r²SCAN+rVV10 gives CHF3 adsorbed on the clean Cu2O(111) surface (coverage 0.81 per nm², intact) (remark: the surface is metastable, as it has a lower form) a minimum nonbonded F(ads)···Cu(surf) distance of 2.67 Å, a largest C-F bond length change, adsorbed minus free molecule of 0.021 Å and a largest C-H bond length change, adsorbed minus free molecule of 0.000 Å. r²SCAN+rVV10 gives adsorbed CHF3 on bare Cu(111) (coverage 1.14 per nm², intact) a minimum nonbonded F(ads)···Cu(surf) distance of 3.03 Å, a largest C-F bond length change, adsorbed minus free molecule of -0.006 Å and a largest C-H bond length change, adsorbed minus free molecule of 0.003 Å.